PBEsol predicts that the (110) surface of WMoSi2 in P4mm (6.7 Å film) has a surface energy σ of 2.45 J m⁻². r2SCAN predicts that a Hf-on-Ti substitution (site 1 of 3) in Ti4Ni3 in R-3, No. 148 (1 in 16) has an a-axis lattice constant of 11.42 Å, a lattice parameter c of 5.186 Å, a doped-site bond distance d_avg, averaged over the 14 nearest neighbours of 2.853 Å and a relative change in volume per atom of 1.437 %.